First-principles data

Formula, Symmetry, System, Theory, Mean Cu 2p3/2 binding energy with a core hole [eV], Range of the Cu 2p3/2 binding energies over the sites [eV]
As2Cu4Sr, R-3m, -, "r2SCAN, with a core hole", 933.17, 0.11
BrCuSeZn, P3m1, element: Cu, "r2SCAN, with a core hole", 932.63, 1.15